Simulation summary

ClF3 adsorbed on the clean GaN(10-10) surface, coverage 1.01 per nm², reacted: split into Cl (on N) and 3 × F (on Ga), 3 Cl-F bonds opened | r2SCAN+rVV10 | shortest Cl-N bond length between adsorbate and surface: 1.77 Å | shortest F-Ga bond length between adsorbate and surface: 1.75 Å